Computed values

According to DFT (r2SCAN), a Ga atom (bonded to 4 O; 3.56 Å from the defect) at interstitial H (charge -1; as a hydroxyl; nearest metals Zn at 2.3 Å, Ga at 2.4 Å, Zn at 2.9 Å, In at 2.9 Å and Ga at 3.0 Å) in amorphous In-Ga-Zn oxide (In:Ga:Zn = 1:2:1) (remark: not checked against measurements; a learned potential made the glass; metals trap two of the electrons, and in HSE06 such forms are almost never as stable as charge +1; includes a lasting rearrangement of the glass; without the cell's charged background, about 0.2 eV higher per unit of positive charge; with the core hole its sign may differ) has an initial-state Ga 1s core-level binding energy shift relative to the Ga average in the defect-free film of -0.08 eV and a Ga 1s binding energy shift without final-state effects, relative to the same atom in the absence of the defect of 0.03 eV.